First-principles data

HSE06 on r2SCAN geometries gives substitutional B on the C site at a pure-edge threading dislocation (b = a) in SiC (silicon carbide) (#186) (4H polytype, Burgers vector 1/3⟨11-20⟩, line along [0001], glide plane (1-100), lowest core structure found, one defect per 10.1 Å of line) (remark: the same calculation in r2SCAN missed its lab check in Si; may not be converged with the cell's size; a better reconstructed core would probably bind less) a binding energy to the dislocation (positive = attractive) for a mid-gap Fermi level, charge state 0 at the core and -1 in the bulk of 3.42 eV, a defect–dislocation binding energy for q = 0, positive for attraction of 4.41 eV and a defect–dislocation binding energy for q = -1, positive for attraction of 2.83 eV. transition-state theory on rev-vdW-DF2//r2SCAN+rVV10 predicts that the reaction O-H* + Hf(MeCp)2Me(OMe) → O-Hf(MeCp)2(OMe)* + CH4 (Hf(MeCp)2Me(OMe) = methoxo(methyl)bis(methylcyclopentadienyl)hafnium) on amorphous Al2O3 surface with an OH density of 7.2 nm⁻² (2.22 nm² cell, gas at 10 Pa) (remark: this method missed its lab check on sticking probabilities; includes a rearrangement of the surface; one patch of a glass that a learned potential made; the slab has a lower form) has a base-10 logarithm of the per-site net rate in s⁻¹ at 150 °C, assuming no competing reactions of 0.8, a base-10 logarithm of the per-site net rate in s⁻¹ at 250 °C, assuming no competing reactions of -0.4, a base-10 logarithm of the per-site net rate in s⁻¹ at 350 °C, assuming no competing reactions of -1.2 and a base-10 logarithm of the per-site net rate in s⁻¹ at 450 °C, assuming no competing reactions of -1.8. HSE06 hybrid DFT gives tantalum replacing yttrium in bixbyite yttria (on the 24d site with 6 O neighbours at a mean 2.28 Å, with the pure elements as reservoirs) (remark: a hybrid suits this metal reservoir poorly; not checked against measurements) a formation energy for EF in the middle of the band gap of 1.06 eV, a defect charge state q (EF at midgap) of 2 e, a formation energy E_f of the defect with charge +2 for a Fermi level at the top of the valence band of -4.59 eV, a formation energy E_f of the defect with charge +1 for a Fermi level at the top of the valence band of 0.07 eV, a formation energy E_f of the defect with charge 0 for a Fermi level at the top of the valence band of 4.73 eV and a formation energy E_f of the defect with charge -1 for a Fermi level at the top of the valence band of 9.92 eV. optB88-vdW//r2SCAN+rVV10 predicts that the reaction [C2H5O]* + MoCl5 → Cl* + [C2H5O]MoCl4 at a full inhibitor layer of ethanol (bound by EtOH → C2H5O* + ½ H2; 6.7 per nm²), less one molecule per cell, on clean TiN (100) facet (1.78 nm² cell) (remark: not checked against measurements) has a reaction energy to the fully separated products, referenced to the separated reactants of -0.14 eV.